compound; space group; case; functional; remark; result
the gas-phase dissociative electron attachment e⁻ + ZrF3(NH2) → ZrF3⁻ + NH2; -; -; B2GP-PLYP-D3(BJ)//ωB97X-D3(BJ); not checked against measurements; thermochemical reaction threshold ΔE(0 K) 3.34 eV
NaTl; P63/mmc; r2SCAN structure; r2SCAN with spin–orbit coupling; its Fermi surface is small, so slight doping could change this greatly; "specific Sharvin conductance, (0001) plane 0.0177 ×10¹⁵ S/m²; specific Sharvin conductance, (10-10) plane 0.0370 ×10¹⁵ S/m²; specific Sharvin conductance, (11-20) plane 0.0385 ×10¹⁵ S/m²; specific Sharvin conductance, (10-11) plane 0.0348 ×10¹⁵ S/m²"
α-quartz GeO2; P3121; Ge vacancy, charge -2; DFT (r2SCAN); such values missed their lab check; "initial-state ΔBE(Ge 2p) vs. defect-free crystal (single atom at r = 4.1 Å from defect center) -1.54 eV; initial-state ΔBE(O 1s) vs. defect-free crystal (single atom at r = 4.2 Å from defect center) -1.64 eV; initial-state O 1s ΔBE referenced to the defect-free host (1 atom, distance to defect center 4.5 Å, algebraic minimum over 2 nonequivalent sites at that distance) -1.91 eV; O 1s BE(defective) − BE(pristine), initial state only, single atom, higher-valued of 2 kinds of site at 4.5 Å from the defect centre -1.45 eV; initial-state ΔBE(O 1s) vs. defect-free crystal (single atom at r = 5.9 Å from defect center) -1.56 eV; initial-state ΔBE(O 1s) vs. defect-free crystal (single atom at r = 6.0 Å from defect center) -1.88 eV"
β-Si3N4; P63/m; C on N's site next to P on Si's site, charge 0, on the N site with 3 Si at 1.73 to 1.74 Å, atom: N with 1 P at 1.69 Å and 2 Si at 1.76 to 1.78 Å, 1.7 Å from the defect; PBEsol ΔSCF on r2SCAN geometries; such values missed their lab check; "N 1s core-level shift relative to the same site in the perfect crystal 0.60 eV; N 1s BE shift referenced to the mean over N sites in the pristine host 0.69 eV"
gaseous InMe3(PMe3); -; name: trimethyl(trimethylphosphine)indium; ωB97M-V without VV10//ωB97X-D3(BJ); not checked against measurements; average static electronic dipole polarizability 21.5 Å^3
HfZrO4; P21; interstitial Na, an ordered alloy; r2SCAN with HSE06 band edges + a polaron self-interaction correction; "the carriers may be the host's own; a lower state may be missing; the host's gap may be too narrow; the carriers probably lie mostly on the host's atoms"; "trap level Et − Ev (+1/0) 4.89 eV; trap depth Ec − Et (+1/0) 0.82 eV"
Si vacancy on Mo/Si-terminated A15 Mo3Si(100); -; ideal cut, lowest-energy termination; RPBE + transition-state theory with r2SCAN vibrations; "the same calculation in r2SCAN missed its lab check on pure metals' adatoms; a lower path may exist"; "log10 of the single-defect diffusivity D in cm²/s at T = 300 °C along the slower of two orthogonal in-plane directions -32.6; log10 of the surface mass-transport diffusivity δD (cm³/s) at 100 °C along the slower of two perpendicular surface axes of the stoichiometric crystal -94.0; log10 of the surface mass-transport diffusivity δD (cm³/s) at 300 °C along the slower of two perpendicular surface axes of the stoichiometric crystal -63.5; log10 of the surface mass-transport diffusivity δD (cm³/s) at 400 °C along the slower of two perpendicular surface axes of the stoichiometric crystal -55.0"
amorphous Ga-Zn oxide (Ga:Zn = 5:1); -; "O atom (neighbours Ga at 1.86 Å (which has 3 O), Ga at 1.86 Å (5 O), Ga at 2.00 Å (6 O); 2.69 Å from the defect) at an O vacancy (charge +1; the missing O was bonded to 3 Ga; nearest metals Ga at 1.7 Å, Ga at 1.9 Å, Ga at 2.1 Å, Ga at 2.8 Å and Zn at 3.1 Å)"; DFT (r2SCAN); "not checked against measurements; a learned potential made the glass; this form is never the stable one in HSE06"; "¹⁷O isotropic hyperfine coupling constant -54.2 MHz; ¹⁷O hyperfine tensor eigenvalue closest to zero -47.2 MHz; ¹⁷O HFC tensor principal value of intermediate magnitude -47.4 MHz; principal ¹⁷O HFCC (largest in magnitude) -68.1 MHz"
reaction Ru(EtCp)2* → Ru(cyclo[C(CHCH3)CHCHCHCH])(EtCp)* + H* on Ru(0001) precovered with 5.0 H per nm²; -; 1.59 nm² cell; optB88-vdW//rev-vdW-DF2; "the same calculation in rev-vdW-DF2 missed its lab check on clean surfaces' barriers; the search may have missed a lower arrangement of the layer; any barrier to entering the layer is left out"; transition-state energy referenced to the vapor-phase reactant -0.84 eV
germanium (100) surface, initially bare with p(2×2) buckled dimers, after adsorption of 1.6 × 10¹⁴ HF molecules/cm²; -; reaction HF(g) → HF(surface, split or whole), 1.28 nm² cell; HSE06//r2SCAN+rVV10; r2SCAN+rVV10 missed its lab check on metals; "average ΔE of reaction over the coverage range from zero to the present coverage -1.46 eV; mean reaction energy between 0.8 nm⁻² and this coverage -1.48 eV"
wurtzite-structure Ga0.75Sc0.25N with 4.17% of its cation sites occupied by B; -; stress-free, one quasi-random Ga34Sc12B2N48 cell, single domain; hybrid DFT (HSE06); the same calculation in r2SCAN+rVV10 missed its lab check; "piezoelectric strain coefficient d33 8.0 pm/V; piezoelectric strain coefficient d31 -3.2 pm/V; piezoelectric strain coefficient d15 -2.5 pm/V; effective d33,f of a film clamped by its substrate, along c 5.18 pm/V"
amorphous oxide with a metal composition of In:Ga:Zn = 3:1:2; -; "Zn atom (bonded to 4 O; 2.98 Å from the defect) at an O vacancy holding one H (charge +1; as H on metal; the missing O was bonded to 1 In, 1 Ga and 2 Zn; nearest metals Ga at 1.7 Å, In at 2.2 Å, Zn at 2.9 Å, Zn at 3.0 Å and Zn at 3.0 Å)"; HSE06 on r2SCAN geometries; "such values missed their lab check; a learned potential made the glass; includes a lasting rearrangement of the glass"; zinc-67 quadrupolar coupling C_Q -19.6 MHz
9-cation-layer rutile (P42/mnm) TiO2(001) slab in vacuum; -; bare; one-shot HSE06 on r2SCAN+rVV10 orbitals and geometries; "not checked against measurements; one-shot gaps come out too wide in this compound; the k-mesh can miss a band edge"; "average electron affinity (EA) of the top and bottom surfaces 3.07 eV; calculated bandgap energy (counting any surface states) 3.73 eV"
clean copper (111) surface; -; "reaction Ru(tmm)(CO)3 → Ru(CO)3* + tmm* (Ru(tmm)(CO)3 = tricarbonyl(trimethylenemethane)ruthenium) at a full inhibitor layer of hexanethiol (bound by HexSH → C6H13S* + ½ H2; 6.1 per nm²), 1.48 nm² cell, gas at 10 Pa"; transition-state theory on rev-vdW-DF2//r2SCAN+rVV10; "not checked against measurements; from a constrained structure, not a true saddle; the final products' energy is unknown; the inhibitors move aside, over an unknown barrier; with estimated vibrations"; "log10 of the site-normalised net rate (s⁻¹) at 150 °C, parallel reactions not considered -94.9; log10 of the site-normalised net rate (s⁻¹) at 250 °C, parallel reactions not considered -76.9; log10 of the site-normalised net rate (s⁻¹) at 350 °C, parallel reactions not considered -64.6"
SiH* + * → H* + Si* on Ir(211), with * a surface site; -; -; harmonic transition-state theory on rev-vdW-DF2; this method missed its lab check on barriers; "log10(k1/s⁻¹), forward step, T = 200 °C 10.7; log10(k1/s⁻¹), forward step, T = 300 °C 11.1; log10(k1/s⁻¹), forward step, T = 400 °C 11.4; 300 °C reverse rate constant per site at unit coverages, log10(k/s⁻¹) 7.6"
sp²-bonded a-BN; -; one Kr atom, at one cell's lowest site, centred 3.13 Å from the nearest atom of the undisturbed glass, closest contact Kr to B 3.16 Å, at rest; r2SCAN+rVV10; the glass is a bond-switching model; "harmonic wavenumber ν̃ of the highest-frequency guest mode in a rigid glass matrix 90 cm-1; rigid-host harmonic frequency ω of guest mode 2 (in descending order of frequency) 70 cm-1; ω_harm of the guest (3rd highest mode, fixed host) 30 cm-1"
ferroelectric orthorhombic HfO2; -; complex of Al substituting for Hf and a H interstitial, charge -2, C1 symmetry, local vibrational mode: the highest of 3; PBEsol at r2SCAN's lattice; -; harmonic mode frequency ω (96-site supercell, Brillouin zone sampled at one point) 1490 cm-1
gaseous H2S; -; name: hydrogen sulfide; ωB97M-V//ωB97X-D3(BJ); -; "S 3p component of the MO emptied upon vertical ionization 100 %; root-mean-square orbital radius r_rms of the electron removed by vertical ionization 1.2 Å"
wurtzite Al0.67Sc0.33N with Mg on 18.8% of the cation sites and compensating vacancies on 6.25% of the N sites; -; stress-free, one quasi-random Al23Sc16Mg9N45 cell, single domain; DFT (r2SCAN); not checked against measurements; "stiffness coefficient C11 236 GPa; stiffness coefficient C12 121 GPa; stiffness coefficient C13 104 GPa; stiffness coefficient C33 117 GPa; stiffness coefficient C44 83 GPa"
gas-phase dissociative ionization e⁻ + InH2(NHMe) → InH2 + NHMe⁺ (rearranged) + 2 e⁻; -; -; PBE0-D3(BJ)//ωB97X-D3(BJ); not checked against measurements; thermochemical reaction threshold ΔE(0 K) 8.91 eV
Sn–Te pair (neutral atoms, isolated); -; lowest electronic state found, relative to the separate atoms; scalar-relativistic CCSD(T); not checked against measurements; "V(r = 0.9 Å) 479.4 eV; V(r = 1 Å) 303.2 eV; V(r = 1.1 Å) 192.8 eV; V(r = 1.2 Å) 124.2 eV; V(r = 1.3 Å) 81.03 eV; V(r = 1.4 Å) 53.23 eV"
SiH2Cl2* on Co/Si-terminated CoSi(100) precovered with 8.5 Cl*/nm²; -; 1.17 nm² cell; RPBE//rev-vdW-DF2; "the same calculation in rev-vdW-DF2 missed its lab check on clean surfaces; the surface itself rearranges; it may split as it lands; an adsorbed state may be short-lived; it binds differently on the clean surface"; change in adsorption energy relative to the clean surface (positive = weaker binding) 0.88 eV
ring opening of adsorbed cyclo[CCHCHCHCH] to CHCHCHCHC* on Co(0001); -; -; r2SCAN+rVV10//rev-vdW-DF2; not checked against measurements; ΔE of reaction with adsorbates at infinite separation -0.41 eV
wurtzite AlN with Y on 16.7% of the cation sites; -; (0001) film at -3% biaxial strain, one quasi-random Al40Y8N48 cell; DFT-PBEsol; the same calculation in r2SCAN+rVV10 missed its lab check; squared thickness-mode coupling factor k_t² 4.3 %